Calculated properties

Crystal; Symmetry; Theory; Result
Na2 Pa1 Pu1 Se4; #10; r2SCAN+rVV10; DOS at EF with SOC 0.40 per eV per atom
Cu1 La2 Ni3 Sn4; #115; r²SCAN; "unscreened intraband plasma energy 4.56 eV; minimum unscreened plasma energy over polarizations 4.09 eV; lowest plasmon frequency 13.84 eV; opaque-surface solar absorptance α_sol 46 %; visible transmittance T_vis at a film thickness of 10 nm 34 %; spectral extent of optical hyperbolicity 0.00 eV"
Au2 Ca7 Rh2; #44; r²SCAN; "Rh 4d orbital occupancy per atom 9.1; mean energy of the filled rhodium 4d states measured from the Fermi level -1.62 eV; Au 5d orbital occupancy per atom 9.9; mean energy of the filled gold 5d states measured from the Fermi level -4.82 eV"
Mo2 S2 Se2 Te2 W1; #156; r2SCAN+rVV10; "interband ε2 at 3 eV 13; interband ε2 at 5 eV 12"